First-principles data

Task: estimate the LAK on r²SCAN geometries result for a Ga atom (with a share of the trapped electrons; neighbours O at 1.86, 1.87 and 1.88 Å; nearest metal Zn at 2.54 Å; 1.76 Å from the defect) at an O vacancy (charge 0; the missing O was bonded to 2 Ga and 1 Zn; nearest metals Zn at 1.6 Å, Ga at 1.8 Å, Ga at 1.8 Å, Zn at 3.2 Å and In at 3.4 Å) in non-crystalline InGaZnO4 formed by cooling at 270 kelvin per picosecond (remark: such values missed their lab check; a learned potential made the glass).
Answer: ⁷¹Ga QCC (C_Q) -15.5 MHz and EFG tensor asymmetry 0.61

Task: estimate the r²SCAN on r²SCAN+rVV10 geometries result for an O atom (in a molecule with no bond to the surface; bonded to H and P) of intact adsorbed BuPO3H2 on amorphous SiO2 with 4.1 OH per nm² (coverage 0.69 per nm²) (remark: one small patch, and a learned potential made the glass; the surface is metastable, as it has a lower form).
Answer: Bader effective charge of oxygen in the ground state -1.41 e, O Bader charge (core-hole state, incl. hole charge) -0.84 e and change in adsorbate Bader electron population from the ground state to the core-hole state (overestimates electron transfer) 0.07